According to a mean-field microkinetic model on optB88-vdW//rev-vdW-DF2 (worse than guessing on published processes), thermal ALD of ScSi on Sc/Si-terminated ScSi(010) (axes c < a < b) from Sc(Me-amd)3, then Si2H6 (doses: 10 Pa for 2 s then 100 Pa for 10 s, with 5 s purges, Me-amd: N,N'-dimethylacetamidinate) (remark: this model missed its lab check; the model has no silicide that is richer in Si; the model has no sink for the precursor's carbon, so any that stays limits growth; no growth of ScSi, with solid C favoured; that may be false, as this functional puts deposition too far uphill) has a net growth per cycle of scandium at a deposition temperature of 100 °C of 0.00 atoms/nm², a net growth per cycle of scandium at a deposition temperature of 200 °C of 0.00 atoms/nm² and a net growth per cycle of scandium at a deposition temperature of 300 °C of 0.00 atoms/nm².